Ga2HfTe4 (P3m1) / r²SCAN+D4 / net magnetic moment: 0.00 μB per atom
rhombohedral TiVCl6 (No. 148) / r²SCAN+U / net magnetic moment: 0.38 μB per atom
Rb2Os3O13 (C2) / r2SCAN / net magnetic moment: 0.00 μB per atom
tetragonal Sc2ZrGe2 (No. 127) / r2SCAN / net magnetic moment: 0.00 μB per atom
orthorhombic BaAgNpN3 (No. 63) / r2SCAN / net magnetic moment: 0.00 μB per atom
trigonal Gd2AgGa3 (No. 156) / r2SCAN / net magnetic moment: 0.00 μB per atom
tetragonal ZnMnCl4 (No. 82) / r²SCAN+U+rVV10 (remark: the magnetic order is undecided) / net magnetic moment: 0.00 μB per atom
orthorhombic YNiIn2 (No. 63) / PBE / net magnetic moment: 0.00 μB per atom